{"formula": "Pt(cyclo[C(CH2)CHCHCHCH]) adsorbed on Si-terminated PtSi(011) (axes b < a < c)", "xc": "rev-vdW-DF2", "shortest adsorbate-to-substrate Pt–Si bond distance [angstrom]": 2.30, "shortest Pt-Pt bond length at the adsorbate/surface interface [angstrom]": 2.81, "shortest adsorbate-to-substrate C–Si bond distance [angstrom]": 1.95, "longest C-C bond length in the adsorbate [angstrom]": 1.49, "maximum Pt-C bond length within the adsorbate [angstrom]": 2.40}